{"compound": "Sn3PdPt2La2Ca", "space_group": "#38", "method": "vdW-DF2", "theoretical bandgap [eV]": 0.00}
{"compound": "Co2IrW", "space_group": "#63", "system": "(110) surface, 9.1 Å slab", "method": "optB88-vdW", "theoretical bandgap [eV]": 0.00}
{"compound": "AuPd8", "space_group": "#12", "method": "r²SCAN", "theoretical bandgap [eV]": 0.00}
{"compound": "InGaTeS", "space_group": "Ima2", "method": "SCAN", "theoretical bandgap [eV]": 0.00}